Calculations on Pu2Rh3Si (R-3m) with DFT (r2SCAN) yield a density of states at the Fermi energy including spin-orbit interaction of 0.75 per eV per atom.